GeSnSi4N8 (Pm)
functional: DFT (PBEsol)
harmonic mean of the directional hole effective masses: 1.418 m0
mixing energy relative to GeSi5N8 and GeSn5N8 in the Pm structure: 92.03 meV per atom

Mg2CdC3N6 (C2/m)
functional: mBJ
harmonic mean of the directional hole effective masses: 1.199 m0

monoclinic Ta2YLaO8 (P2)
functional: DFT-LDA
harmonic mean of the directional hole effective masses: 2.056 m0

monoclinic InAlGa6N8 (Cm)
functional: r2SCAN meta-GGA
harmonic mean of the directional hole effective masses: 0.590 m0
mixing energy relative to Ga3AlN4 and Ga3InN4 in the Cm structure: 6.273 meV per atom

orthorhombic TiSiO4 (Pmn21)
functional: DFT (PBEsol)
harmonic mean of the directional hole effective masses: 1.741 m0

cubic VLi6Br8 (Fm-3m)
functional: r2SCAN meta-GGA
harmonic mean of the directional hole effective masses: 6.346 m0
highest spin magnetic moment among all atomic sites: 2.661 μ_B

monoclinic ordered Al0.25Ga0.75N (Cm)
functional: DFT-LDA
harmonic mean of the directional hole effective masses: 0.523 m0

ZrHf3Se5S3, atomically thin sheet
functional: rev-vdW-DF2
harmonic mean of the directional hole effective masses: 0.186 m0
ΔE_mix vs. isostructural 2D Hf3ZrS8 and 2D Hf3ZrSe8: -0.770 meV per atom

orthorhombic Ca2Rb2Cs3As3 (Imm2)
functional: r2SCAN meta-GGA
harmonic mean of the directional hole effective masses: 0.829 m0
Voigt–Reuss–Hill shear modulus: 11.68 GPa
E_VRH: 29.38 GPa
maximum zone-centre vibrational frequency of the computational cell: 187.7 cm-1
Poisson's ratio ν_H in the Hill approximation: 0.258
v_L (polycrystal): 3.068 km/s

Sb2Se3 (Pnma), sheet, 2 layers
functional: PBE+D3(BJ)
harmonic mean of the directional hole effective masses: 0.801 m0

tetragonal Mg4K4SbAs3 (I4mm)
functional: DFT-LDA
remark: doubtful
harmonic mean of the directional hole effective masses: 0.580 m0

rhombohedral GaInSeTe (R3m), atomically thin sheet, 1 layer
functional: DFT (PBEsol)
harmonic mean of the directional hole effective masses: 3.308 m0

Al4SnGeSi2O14 (Cm)
functional: PBE+D3(BJ)
remark: doubtful
harmonic mean of the directional hole effective masses: 2.587 m0

HfSSe, atomically thin sheet
functional: DFT (PBEsol)
harmonic mean of the directional hole effective masses: 0.170 m0

tetragonal ordered Mg0.5Hg0.5Se (P-4m2)
functional: GLLB-SC
harmonic mean of the directional hole effective masses: 0.303 m0

rhombohedral Zn3Cd2S4Se (R3m)
functional: DFT-LDA
harmonic mean of the directional hole effective masses: 0.315 m0